First-principles data

Q: What does harmonic transition-state theory on rev-vdW-DF2 give for the decomposition of adsorbed SiCl₃N(C(CH₃)(NCH₃))(CH₃) to adsorbed SiCl₂N(C(CH₃)(NCH₃))(CH₃) and adsorbed Cl over the Co/Si-terminated (110) surface of CoSi₂ (remark: this method missed its lab check on barriers; the saddle is mainly another motion than the bond's breaking)?
A: The log₁₀(k_−1/s⁻¹), reverse step, per site with θ = 1 for each reacting adsorbate, T = 300 °C is -3.7 and the log10 of the reactive sticking coefficient at 300 °C is -5.3.

Task: estimate the PBEsol ΔSCF on r²SCAN geometries result for a complex of tungsten on the hafnium site and nitrogen on the oxygen site (W_Hf–N_O) in HfZrO₄ (Pc) (polar orthorhombic phase, Hf and Zr in alternate (001) planes, charge +3, on the O site with 2 Hf at 2.04 to 2.13 Å and 1 Zr at 2.17 Å, atom: W with 1 N at 1.86 Å and 6 O at 1.90 to 2.22 Å, part of the defect) (remark: such values missed their lab check, which had only other elements).
Answer: W 4f core-level shift with respect to W_Hf in the +2 charge state -0.59 eV

Task: estimate the rev-vdW-DF2 result for solid Fe2(C3H6Se2)(CO)6 (C3H6Se2 has SMILES [Se-]CCC[Se-]) (molecular crystal, space group P21, 2 formula units per primitive cell, an ordered model of a disordered crystal) (remark: this method missed its lab check on differences between like compounds; melting and decomposition are ignored; this method overstates metal-organics' vapor pressures, on average over tenfold; this functional's sublimation energies depend on the pseudopotentials).
Answer: log10 of the 25 °C saturation vapor pressure in Pa -0.9, log10 of the 75 °C saturation vapor pressure in Pa 1.7, log10 of the 125 °C saturation vapor pressure in Pa 3.6 and sublimation temperature at 1 Torr vapor pressure 359 K

Q: What does transition-state theory on r²SCAN+rVV10 give for the etch step CH3F(g) → CH3 (on 1 O) + F (on 1 Al) (CH3F breaking its C-F bond) on bare α-Al₂O₃(1-102) slab (lateral cell size: 1.22 nm²) (remark: not checked against measurements)?
A: The common logarithm of the rate in s⁻¹ per empty site for crossing the barrier from the gas at 1 Torr and 250 °C is -5.8, the common logarithm of the rate in s⁻¹ per empty site for crossing the barrier from the gas at 1 Torr and 600 °C is -2.6, the log10(k/s⁻¹) for barrier crossing from the adsorbed state at 25 °C is -15.2, the log10(k/s⁻¹) for barrier crossing from the adsorbed state at 250 °C is -3.4 and the log10(k/s⁻¹) for barrier crossing from the adsorbed state at 600 °C is 3.0.

Task: estimate the DFT (r2SCAN) result for In on Ga's site next to Si on Ga's site in β-Ga2O3 (C2/m) (charge +1, at a 6-fold site of Ga and a 4-fold site of Ga, C1 symmetry, local vibrational mode: the 3rd highest of 4, mainly a stretch of O-Si).
Answer: modal KE fraction (O neighbour, 1.65 Å from defect Si) 0.38, KE(defect Si)/KE(mode) 0.32, modal KE fraction (O neighbour, 1.64 Å from defect Si) 0.08 and modal KE fraction (O neighbour, 1.66 Å from defect Si) 0.07

Q: What does DFT (r2SCAN) give for an additional He atom in a-MoN (in one cell, at the most stable site, with nearby atoms N 2.13, N 2.22, N 2.23, Mo 2.28, N 2.28, Mo 2.68, Mo 2.73, Mo 2.85, Mo 2.88 Å away) (remark: a learned potential made the glass)?
A: The partial charge on helium from Bader analysis is -0.06 e, the approximate volume change per added He atom is 2.5 Å³ and the displacement of the most displaced host atom (N) is 0.10 Å.

Q: What does r²SCAN ΔSCF on r²SCAN+rVV10 geometries give for a Hf atom (bonded to 3 N, H and C, and to Ta of the surface) of intact adsorbed HfCp(NMe2)3 on clean Ta(110) (adsorbed at a surface density of 0.81 × 10¹⁴ per cm²) (remark: not checked against measurements; partly dissociated, with a bond stretched by over 18%; less sure for a transition metal in a compound)?
A: The core-level Hf 4f7/2 binding-energy shift (relative to Hf bonded to 3 N and 5 C in gaseous HfCp(NMe2)3, after adding the adsorbate-free surface's work function) is -0.40 eV, the initial-state part of the Hf 4f7/2 shift (relative to Hf bonded to 3 N and 5 C in gaseous HfCp(NMe2)3, after adding the adsorbate-free surface's work function) is 2.14 eV and the final-state (screening) part of the Hf 4f7/2 shift (relative to Hf bonded to 3 N and 5 C in gaseous HfCp(NMe2)3, after adding the adsorbate-free surface's work function) is -2.54 eV.

Q: What does r²SCAN+rVV10 give for a surface Zn atom (bonded to 4 O; 1.3 Å below the adsorbate-free surface's top heavy atom; one of 2 alike) beside the adsorbed product of the step O-H* + InCp → O-In* + CpH on hydroxylated wurtzite ZnO(0001), with 5.6 bridging OH per nm² (coverage 0.92 per nm²) (remark: the slab has an unscreened polarization field; the product may have lower forms)?
A: The minimum bond distance r_min(Zn–O) is 1.97 Å and the d_max(Zn–O) is 2.05 Å.